Calculated properties

Task: estimate the PBEsol result for titanium palladium germanide (TiPdGe) (space group P6̄2m) (-1% uniaxial deformation along [11̄00]).
Answer: computed band gap 0.00 eV

Q: What does TASK give for Li₃TaNb₂Co₃Al₃ (space group Cc)?
A: The computed band gap is 0.29 eV.